Computed values

[r2SCAN] In4Al3P6Sb [R3m]: formation energy = -0.4 eV per atom